a constant relaxation time in r2SCAN with spin-orbit coupling predicts that NbPtAl [#216] (temperature: 300, doping: 20) has a CRTA Seebeck coefficient α at an n-type carrier density of 10²⁰ cm⁻³ and 300 K of -60 uV/K and a Seebeck coefficient at 300 K and a hole concentration of 10²⁰ cm⁻³ in the constant relaxation time approximation of 132 uV/K. r2SCAN+rVV10 predicts that Mg₂CdN₂ [#164] has a mean atomic volume of 12.5 Å³/atom.